Simulation summary

[DFT (r2SCAN)] amorphous InGaZnO4, Zn atom (bonded to 4 O; 2.23 Å from the defect) at interstitial H (charge -1; as a hydroxyl; nearest metals Zn at 2.2 Å, Ga at 2.2 Å, Ga at 2.6 Å, Zn at 2.8 Å and In at 3.1 Å) (remark: such values missed their lab check; a learned potential made the glass; metals trap two of the electrons, and in HSE06 such forms are almost never as stable as charge +1; includes a lasting rearrangement of the glass): ⁶⁷Zn NMR quadrupolar coupling parameter C_Q = 18.3 MHz, quadrupole asymmetry parameter η = 0.30
[HSE06 on r2SCAN geometries] amorphous indium zinc oxide with an atomic In:Zn ratio of 1:3, Zn atom (bonded to 4 O; 3.76 Å from the defect) at an O vacancy holding one H (charge +1; as H on metal; the missing O was bonded to 3 In and 1 Zn; nearest metals Zn at 2.0 Å, In at 2.1 Å, In at 2.2 Å, In at 2.7 Å and Zn at 2.8 Å) (remark: such values missed their lab check; a learned potential made the glass): ⁶⁷Zn NMR quadrupolar coupling parameter C_Q = 9.8 MHz